Q: What does optB88-vdW//rev-vdW-DF2 give for SiCl3CH2CHCH2 adsorption on Si-terminated MnP-type RhSi(011), axes ordered b < a < c (remark: the same calculation in rev-vdW-DF2 missed its lab check)?
A: The binding energy to the surface (negative if bound) is -1.23 eV and the formation energy w.r.t. CH4(g) + SiH4(g) + HCl(g) + H2(g) is -0.92 eV.

Task: estimate the r2SCAN+rVV10//rev-vdW-DF2 result for Ru(CH2CHCH) adsorbed on Ru(0001) (remark: the same calculation in rev-vdW-DF2 missed its lab check).
Answer: E_f [reference phases: Ru(s), CH4(g), H2(g)] 3.58 eV

Q: What does RPBE ΔSCF on r2SCAN+rVV10 geometries give for a surface Ti atom (bonded to 8 Si, and to N of the adsorbate; level with the adsorbate-free surface's top heavy atom) beside intact adsorbed NF3 on pristine (001) facet of C54-type TiSi2 (adsorption density 0.64 nm⁻²) (remark: its lab check passed, but had no case like this; the thin slab distorts; the surface is metastable, as it has a lower form; its calibration, in a metal, may not carry over; at best metastable, as a reacted form is lower)?
A: The Fermi-referenced Ti 2p3/2 XPS binding energy calibrated to a single measured peak is 453.77 eV.

Task: estimate the rev-vdW-DF2 result for a 5-layer stack of WSe2 in AbA CaC BcB CbC BcB stacking (stacking sequence read from the bottom up, capital letters denote anions) (remark: not checked against measurements).
Answer: change in average atomic-site electrostatic potential from layer 1 to layer 2 (numbered from the bottom up) 61.9 mV, change in average atomic-site electrostatic potential from layer 2 to layer 3 (numbered from the bottom up) 52.5 mV, change in average atomic-site electrostatic potential from layer 3 to layer 4 (numbered from the bottom up) 0.5 mV and change in average atomic-site electrostatic potential from layer 4 to layer 5 (numbered from the bottom up) -9.7 mV

Task: estimate the r2SCAN + T-matrix and Boltzmann transport result for a substitutional Si impurity at the O site in alpha-Al2O3 (1E20 defects/cm3 of charge +4, Si shifted off its lattice site (interstitial-like, adjacent vacancy), no phonon scattering by carriers, direction-averaged) (remark: this method missed its lab check on dopants that give free carriers).
Answer: lattice thermal conductivity at 300 K with defect scattering from the mass difference only 38.7 W m-1 K-1

Task: estimate the one-shot HSE06 on r2SCAN+rVV10 orbitals and geometries result for a free-standing (001) slab of antipolar orthorhombic (Pbca) Hf0.5Zr0.5O2 with 6 cation layers (-1.5% equibiaxial strain, adsorbate-free, plane-by-plane Hf/Zr alternation, hkl relative to a 10.0 × 5.2 × 5.1 Å cell) (remark: not checked against measurements; the k-mesh can miss a band edge).
Answer: average bulk-based EA of the two surfaces 2.60 eV

Q: What does ωB97M-V//PBE0-D3(BJ) give for the gas-phase reaction SnCl2(NMe2)2 → SnCl2(NMe2) + NMe2 (remark: not checked against measurements)?
A: The bond dissociation enthalpy at 298 K is 216.8 kJ/mol, the ΔG_rxn at 298 K and 1 bar is 153 kJ/mol, the ΔG_rxn at 500 K and 1 bar is 109 kJ/mol and the ΔG_rxn at 700 K and 1 bar is 67 kJ/mol.

Q: What does DFT-r2SCAN give for polar orthorhombic (Pca21) ZrO2 with Mg on 3.12% of the cation sites and compensating vacancies on 1.56% of the O sites ((001) film at -2% biaxial strain, one quasi-random Zr31MgO63 cell, single domain, axis 1 the long one and 3 along the polarization as counted from fluorite) (remark: not checked against measurements; functionals disagree widely)?
A: The piezoelectric coefficient e33 is -0.53 C/m².

Q: What does DFT-r2SCAN give for a free-standing 0.55 nm diameter [110] nanowire of Au (space group Fm-3m, No. 225) (4 atoms per unit cell)?
A: The broken-bond fraction of the ideal bulk-truncated structure (bulk bonds ≤ 3.5 Å) is 46 % and the undercoordinated atom fraction (as cut, before relaxation) is 100 %.

Q: What does DFT-r2SCAN give for an O atom (neighbours Ga at 1.87 Å (which has 4 O), In at 2.09 Å (6 O), In at 2.12 Å (5 O)) in InGaZnO4 (amorphous, low density, 4.75 g/cm³) (quenched structure 5, no defects) (remark: not checked against measurements; a learned potential made the glass)?
A: The ΔE_B(O 1s, initial state) with respect to the pristine-film O average is -0.36 eV.

Task: estimate the PBEsol + Boltzmann transport with a constant mean free path result for SrNi2P2 (space group I4/mmm, No. 139) (at the r2SCAN equilibrium geometry) (remark: not checked against measurements).
Answer: transverse orbital magnetoresistance Δρ/ρ at Bλ = 100 T nm (averaged over three axes) 1.1 %, transverse orbital magnetoresistance Δρ/ρ at Bλ = 1000 T nm (averaged over three axes) 35 %, longitudinal orbital magnetoresistance Δρ/ρ at Bℓ = 100 T nm, averaged over three axes 0.22 % and longitudinal orbital magnetoresistance Δρ/ρ at Bℓ = 1000 T nm, averaged over three axes 7.0 %

Q: What does DFT-r2SCAN give for the bcc Mo(110) / 15 atomic planes of O-terminated monoclinic MoO2(010) / bcc Mo(110) junction (lowest layer named first, shared in-plane supercell holding 12:3:12 surface cells, peak strain 2.8%, angle between close-packed rows across the lower interface 12°, across the upper 12°) (remark: an idealized interface; a layer is distorted or partly rebuilt)?
A: The interlayer spacing between the MoO2 and the upper Mo is 1.44 Å, the shortest O–Mo interatomic distance at the upper Mo/MoO2 interface is 1.97 Å and the shortest Mo-Mo distance (between the MoO2 and the upper Mo) is 2.61 Å.

Q: What does HSE06 on r2SCAN geometries give for an O atom (bonded to 3 Ga; 2.66 Å from the defect) at interstitial H (charge -1; as H on metal; nearest metals Ga at 1.5 Å, Ga at 2.5 Å, In at 2.5 Å, Ga at 3.0 Å and Ga at 3.2 Å) in amorphous indium gallium oxide with an atomic In:Ga ratio of 1:5 (remark: such values missed their lab check; a learned potential made the glass; usually not the lowest form at this charge; includes a lasting rearrangement of the glass)?
A: The ¹⁷O NMR quadrupolar coupling parameter C_Q is 4.61 MHz.

Task: estimate the harmonic transition-state theory on rev-vdW-DF2 result for surface decomposition of SiCl2OH* to SiClOH* + Cl* on the Si termination of Mo3Si(110) (remark: this method missed its lab check on barriers).
Answer: log10 of the forward rate constant in s⁻¹ at 200 °C 9.2, log10 of the forward rate constant in s⁻¹ at 300 °C 9.7, log10 of the forward rate constant in s⁻¹ at 400 °C 10.1 and log10 of the reverse rate constant in s⁻¹ at 300 °C, per site at unit coverages 11.4

Task: estimate the CCSD(T)//PBE0-D3(BJ) result for the gas-phase reaction Cr(PF3)5 → Cr(PF3)4 + PF3.
Answer: bond dissociation enthalpy at 298 K 173.8 kJ/mol

Task: estimate the rev-vdW-DF2 result for C on Se's site in free-standing monolayer 1T-ZrSe2 (remark: depends on the cell's size; a carrier spreads over the cell; not checked against measurements).
Answer: formation energy when neutral (from graphite and solid Se) 3.74 eV